{"compound": "MgZn5Se6 (magnesium zinc selenide)", "space_group": "Pmm2", "method": "r2SCAN meta-GGA", "calculated largest eigenvalue gap in the neighborhood of the Fermi level [eV]": 2.040, "calculated HOMO-LUMO energy gap ΔE_HL [eV]": 2.040}
{"compound": "ordered AlTe0.5Se0.5", "system": "As-for-Te substitution in a sheet, 1 out of 9", "method": "HSE06 hybrid DFT", "calculated largest eigenvalue gap in the neighborhood of the Fermi level [eV]": 1.232, "calculated HOMO-LUMO energy gap ΔE_HL [eV]": 0.912, "total spin moment per cell [μ_B]": 1, "largest single-site spin moment (m_max) [μ_B]": 0.289}